When beta-Ge3N4 [P63/m] (-1% biaxial strain in the (0001) plane) is calculated with r2SCAN+D3(BJ), the E(ε) − E(0) is 3.435 meV atom⁻¹ and the average in-plane stress (tensile positive) is -4.523 GPa.